Formula; Symmetry; System; Functional; Density of states within about 0.4 eV of the Fermi level [states/eV per atom]
SrRhCoSi2; I-4m2; Sn substituting for Si, 1 in 10; rVV10; 0.465